YFe₂Ge₂ (I4/mmm), +2.25% biaxial strain in the (001) plane | PBEsol+DMFT | largest screened d-shell local moment in the paramagnetic phase 0.485 μB | maximum short-time (τ = 0) d-shell moment 1.797 μB | quasiparticle mass enhancement factor m*/mb 1.545
C2F6Hg2O6S2 (P-1), at 1.5 GPa | mBJ (remark: doubtful) | hole effective mass (harmonic mean over directions) 6.121 m_e